First-principles data

CuInTm2 (No. 225) / DFT (r2SCAN) (remark: 4f moments left out) / magnetic moment 0.00 μB per atom
O6V2W (No. 136) / DFT-PBE / ρ 6.68 g/cm³ / signed distance to the hull of all other phases (positive above) 7 meV/atom / cohesive energy of the solid 6.45 eV atom⁻¹ / DOS(E_F) 0.29 per eV per atom [lab value: density 6560 kg/m³, or 6.56 g/cm³]
BaMg2As2 (Pnma) / DFT (r2SCAN) / calculated E_g^dir 1.49 eV
MgSn2F6 (P21/c) / DFT (r2SCAN) / calculated energy gap 4.31 eV
BaGeHgS4 (No. 40) / DFT-PBE / formation energy per atom -0.89 eV atom⁻¹
V2O5 (P4/nmm) / r2SCAN+U / formation energy per atom -2.26 eV atom⁻¹ [lab value: V2O5 (Pmmn): formation enthalpy -1556 kJ/mol (298 K)]
F4V (No. 14) / r2SCAN+U / ρ 3.30 g/cm³ / signed distance to the hull of all other phases (positive above) -30 meV/atom [lab value: density 3.15 g/cm³ (293 K, pyknometry)]
Al8Fe5 (No. 139) / DFT (r2SCAN) / formation energy per atom -0.16 eV atom⁻¹